Simulation summary

## rhombohedral ordered Mg0.25Cd0.75S0.5Se0.5 [#160]
MACE-MPA-0 (machine-learned potential) results
incompressibility: 46 GPa

## PdCu3Ag5 [Imm2]
MACE-MPA-0 (machine-learned potential) results
incompressibility: 103 GPa

## LaPtAs [I41md]
PBEsol results
incompressibility: 118 GPa

## hexagonal NbCu2 [#191]
PET-MAD-S 1.6 (machine-learned potential) results
incompressibility: 148 GPa

## monoclinic CrPt5 [#8]
PET-OMat-S (machine-learned potential) results
incompressibility: 199 GPa

## tetragonal Ge5C3 [#121]
r2SCAN results
incompressibility: 140 GPa

## tetragonal ordered Sr0.5Ca0.5CuCl4 [#97]
PET-OMat-S (machine-learned potential) results
incompressibility: 36 GPa

## hexagonal Ti4InC2P [#187]
PBEsol results
incompressibility: 160 GPa

## monoclinic ordered CuGa2PSe0.5S1.5 [#5]
PET-OMAD-S (machine-learned potential) results
incompressibility: 79 GPa

## rhombohedral Mg2AuZn3 [#166]
HSE06 results
incompressibility: 80 GPa

## tetragonal CuIn2AsS2 [#119]
MACE-MPA-0+D3(BJ) (machine-learned potential) results
incompressibility: 66 GPa

## MgAl2SnAs4 [I-42m]
SevenNet-l3i5+D3(BJ) (machine-learned potential) results
incompressibility: 62 GPa

## tetragonal Ti2CoIrAs2 [#115]
SevenNet-l3i5+D3(BJ) (machine-learned potential) results
incompressibility: 140 GPa

## monoclinic ordered Zr0.25Ti0.75SiO4 [#5]
MACE-MPA-0+D3(BJ) (machine-learned potential) results
incompressibility: 203 GPa

## rhombohedral Y2Hf2Ir3 [#166]
PBEsol results
incompressibility: 121 GPa

## Rb2AgBr3Cl [Amm2]
PET-OMat-S (machine-learned potential) results
incompressibility: 9 GPa